crystal  space group  system  method  result
CuZn  P4/mmm  -  PBEsol  electronic DOS in a window of about ±0.2 eV centered on the Fermi energy 0.250 states/eV per atom; average electron speed at the Fermi level 13.34 10⁵ m/s; total energy with respect to the CuPt structure type -33.16 meV/atom
lithium orthotitanate (Li4TiO4)  Cmcm  shear strain of +4.5% between the [001] and [010] directions  HSE06  calculated E_g (direct) 6.490 eV